the aqueous wet-etch step in which water, with help from NH3, breaks the Si-O bond of the low-k OSG model Si(CH3)(OH)2-OSi(OH)3 (3 further explicit waters, etchant at 1 mol/L, associative path) was studied in ωB97M-V/C-PCM//B3LYP-D4 (remark: this method missed its lab check; the change with temperature is unreliable), where its log10 of the pseudo-first-order Eyring rate constant per bond in s⁻¹ at 80 °C and 1 mol/L etchant equals -0.8.